Calculated properties

compound  space group  system  theory  remark  result
B2 TiRu  -  Mn_{Ru}, 1 in every 16 substituted  SevenNet-0 (machine-learned potential)  -  substitutional energy 0.9 eV
WMoVSe6  Cm  -  r2SCAN  doubtful: it includes the strain energy of another functional's geometry  enthalpy of formation -0.7 eV per atom